First-principles data

crystal & symmetry & system & method & result \\
\hline
AsTeSe & C2/m & - & HSE06 & calculated minimum direct band gap 0.65 eV; calculated band gap with SOC 0.42 eV \\
CuAlSi$_2$P$_4$ & P$\bar{4}$2m & - & r²SCAN & E$_f$ -0.37 eV per atom \\
Ca$_2$HgO$_2$(O$_2$) & C2/m & - & r²SCAN & energy relative to competing phases 14 meV per atom \\
Pd$_3$Al$_4$ & Cmmm & - & r²SCAN & V/N 15.3 Å^3/atom \\
PrCoSn$_2$ & P2$_1$/m & (11$\bar{1}$) facet & r²SCAN & γ$_{surf}$ 0.88 J/m² \\
Zr$_2$ON$_2$ & Ibca & - & HSE06 & calculated minimum direct band gap 2.88 eV; calculated band gap with SOC 2.73 eV \\
W$_{10}$Hg$_3$Si$_{16}$ & I4/mmm & - & r2SCAN+rVV10 & density 11.39 g/cm^3; energy relative to competing phases 92 meV per atom; E$_{coh}$ 5.82 eV per atom; density of states at the Fermi level 0.27 per eV per atom \\
Hg$_2$(HF)(OH)$_2$F$_2$ & P2$_1$ & - & r2SCAN+rVV10 & density 6.90 g/cm^3; energy relative to competing phases 40 meV per atom; E$_{coh}$ 2.94 eV per atom \\